When the Ca-Ag compound Ca2Ag17 (space group R-3m) is calculated with r²SCAN, the bare plasma frequency ω_pl is 5.77 eV, the r.m.s. Fermi speed is 9.21 ×10⁵ m/s, the ρ_0 × λ is 14.3 ×10⁻¹⁶ Ω m², the lowest plasma frequency ω_p is 5.53 eV, the largest principal plasma frequency is 6.22 eV and the resistivity × MFP along the best axis is 12.9 ×10⁻¹⁶ Ω m².